{"compound": "(101) SrZn2P2 surface", "space_group": "#139", "system": "film thickness 11.2 Å", "method": "hybrid DFT (HSE06)", "mean distance to the nearest neighbour [Å]": 2.550, "distance between the film's outermost nuclei [Å]": 10.26, "shortest distance between two atoms [Å]": 2.319}